At the r2SCAN's bands fitted to HSE06's (with spin-orbit coupling) level, BaAgTeBr (P4/nmm) (temperature: 300, bands: hse06, carriers: electrons, doping: 19) shows a band gap of the bands used, in HSE06 with spin-orbit coupling of 1.44 eV.
At the r2SCAN's bands fitted to HSE06's (with spin-orbit coupling) level, monoclinic Be4S5Zn (P21) shows a band gap of the bands used, in HSE06 with spin-orbit coupling of 4.77 eV.
At the r2SCAN's bands fitted to HSE06's (with spin-orbit coupling) level, GaSi6SCl (P3m1) (temperature: 300, bands: hse06, carriers: electrons, doping: 19) shows a band gap of the bands used, in HSE06 with spin-orbit coupling of 1.59 eV.
According to r2SCAN's bands fitted to HSE06's (with spin-orbit coupling), tetragonal AuBI4 (P-42c) (temperature: 300, bands: hse06, carriers: holes, doping: 19) has a band gap of the bands used, in HSE06 with spin-orbit coupling of 2.80 eV.